Crystal & Space group & System & Functional & Remark & Result & experiment \\
\hline
La5ThNbO12 & P1 & - & r2SCAN & - & calculated band gap 4.00 eV & - \\
CoHPO$_3$·H$_2$O & Pmn2$_1$ & - & r2SCAN+U+rVV10 & - & magnetic moment 0.00 Bohr magnetons per atom & - \\
Ag16PbMg8Ge7Se32 & P-4 & - & HSEsol & - & atomic volume 25.4 A^3/atom & - \\
BaNi$_2$B$_2$ & Cmcm & - & r2SCAN & - & E$_{surf}$ for the lowest-energy termination of the most easily formed face 0.51 J m⁻²; WF of the most easily formed facet in its most stable termination 2.88 eV & - \\
KBaBiWO$_6$ & P2$_1$/m & - & DD-r2SCANH with spin-orbit coupling & - & DD-r2SCANH minimum direct gap minus fundamental gap 0.02 eV & - \\
La$_4$Nd$_2$O$_9$ & P$\bar{3}$m1 & (0001)-oriented surface & r2SCAN & about 0.4 eV less on a face of like energy; 4f levels left out & ionization potential (semilocal DFT) 5.70 eV; semilocal EA 1.47 eV & - \\
ZnGaAsTe & P$\bar{3}$m1 & - & r2SCAN+rVV10 & - & B$_0$ 33 GPa & - \\
Si$_4$CS$_6$ & F$\bar{4}$3m & (1 1 1)-oriented surface & r2SCAN+rVV10 & may be polar & γ$_{surf}$ 0.75 J m⁻² & - \\
La$_3$Cu$_3$Sb$_4$ & I$\bar{4}$3d & - & r2SCAN & - & atomic volume 24.2 A^3/atom & - \\
Zr$_3$N$_2$Cl$_2$ & P6$_3$/mmc & - & r2SCAN & - & magnetic moment 0.00 Bohr magnetons per atom & - \\
RbMgBO$_3$ & P2$_1$/c & - & r2SCAN & - & calculated band gap 4.76 eV & - \\
MgSn$_5$Si$_4$Se$_{12}$ & P312 & hydrogen interstitial & r2SCAN+rVV10, against HSE06's band edges & - & E$_f$(H_i⁺, E$_F$ = E$_{VBM}$) 1.63 eV & - \\
Mg$_3$Co$_2$Ga$_7$ & C2/c & - & r2SCAN & - & B$_0$ 84 GPa & - \\
CsAuSn$_{15}$Te$_{15}$ & P1 & - & r2SCAN+rVV10 & - & volumetric mass density 6.46 g cm⁻³; energy above the convex hull of competing phases 35 meV atom⁻¹; atomization energy per atom 3.24 eV atom⁻¹ & - \\
Zn15SnS16 & P3m1 & - & r2SCANh & - & atomic volume 20.3 A^3/atom & - \\
Rh$_2$AlB$_2$ & Cmmm & - & r2SCAN & - & B$_0$ 231 GPa & - \\
ordered Mg$_{0.2}$Zn$_{0.8}$Se & Imm2 & - & r2SCAN & - & calculated band gap 1.87 eV & - \\
TbNiIrAs$_2$ & P4/nmm & (1 0 3)-oriented surface, treated as non-magnetic & r2SCAN & - & E$_{vac}$ − E$_F$ 4.28 eV & - \\
Ta$_2$Ru$_3$Hg$_2$ & I4/mmm & - & r2SCAN & - & atomic volume 17.3 A^3/atom & - \\
SrW$_2$O$_7$ & P$\bar{1}$ & - & HSE06 & - & calculated band gap 0.61 eV & - \\
LaMn$_2$Ni$_3$ & Cmmm & (0 1 0)-oriented surface & r2SCAN & on the Ni side of (010), next to Mn and Ni & r2SCAN transition-state energy for N$_2$ dissociation 0.71 eV & - \\
SrPd$_3$O$_6$ & Cmmm & (0 2 1)-oriented surface & r2SCAN & - & VBM depth below vacuum 4.92 eV & - \\
potassium metavanadate & P4mm & - & r2SCAN+rVV10 & - & volumetric mass density 3.56 g cm⁻³; energy above the convex hull of competing phases 67 meV atom⁻¹; atomization energy per atom 5.38 eV atom⁻¹ & KVO3 (orthorhombic, Pbcm): density 2.9 g/cm³ (directly measured) \\
HfTa$_2$B$_2$C$_2$ & P$\bar{6}$m2 & - & PBEsol & - & magnetic moment 0.00 Bohr magnetons per atom & - \\